DFT results

* hexagonal NaPbSi (space group P6_3/mmc), in the InPbSi lattice: DFT-LDA (remark: doubtful) density of states within about 0.2 eV of the Fermi level 0.488 states/eV per atom
* CsKMgSe2 (space group P-4m2): GGA-PBEsol lowest optical phonon at the zone centre (negative if imaginary) 53.78 cm⁻¹, mean electronic relative permittivity 4.572, long-wavelength refractive index (mean over directions) 2.138
* monoclinic CoNi3B2 (space group C2): MACE-MPA-0 (machine-learned potential) bulk modulus 246 GPa
* tetragonal YInAlN3 (space group I4mm): PBE0 calculated smallest direct gap 2.547 eV
* hexagonal HfLu (space group P-6m2): MS2 density of states within about 0.2 eV of the Fermi level 1.177 states/eV per atom, mean Fermi velocity 2.953 10⁵ m/s
* Ruddlesden-Popper Sr2ZrO4: GGA-PBE density 4.974 g/cm³, mean distance to the nearest neighbour 2.180 Å, lattice constant a 4.150 Å, lattice constant c 12.81 Å, mean distance from the Zr site to its 6 nearest neighbours 2.090 Å
* rhombohedral ordered AlP0.875Sb0.125 (space group R3m): GFN1-xTB (tight binding) volume 21.8 Å³/atom
* hexagonal V3ReS8 (space group P-6m2), P = 1.5 GPa: PBE+D3(BJ) volume 16.0 Å³/atom